DFT results

* OH on clean monoclinic ZrO₂(001), associative (non-dissociative) adsorption at 0.93 nm⁻²: r2SCAN+rVV10 (remark: the surface is metastable, as it has a lower form; a bond of the surface opens) shortest bond from adsorbate O to surface Zr 2.18 Å, largest change in O-H bond length on adsorption -0.006 Å